An O atom (bonded to 1 Ga and 2 Zn; to 1 In, 1 Ga and 1 Zn without the defect; 2.91 Å from the defect) at an O vacancy holding one H (charge -1; as H on metal; the missing O was bonded to 1 Ga and 2 Zn; nearest metals Ga at 1.8 Å, Zn at 2.1 Å, In at 2.5 Å, Zn at 3.0 Å and Zn at 3.4 Å) in InGaZnO4 in the amorphous state was studied in DFT-r2SCAN (remark: such values missed their lab check; a learned potential made the glass; metals trap two of the electrons, and in HSE06 such forms are almost never as stable as charge +1; includes a lasting rearrangement of the glass), where its quadrupole coupling C_Q of ¹⁷O equals 5.28 MHz and its field-gradient asymmetry η equals 0.49.